DFT results

Nb4CN3 (space group P-3m1) (-2.4% biaxial strain in the (11-20) plane, other dimensions held) was studied in DFT (LDA), where its density of states within about 0.2 eV of the Fermi level equals 0.287 states/eV per atom.